DFT results

Compound & Space group & Theory & Reflectance dip wavelength [nm] & Reflectance at the dip minimum [%] \\
\hline
Sr2FeHfO6 & Fm-3m & r2SCAN+U & 580 & 5 \\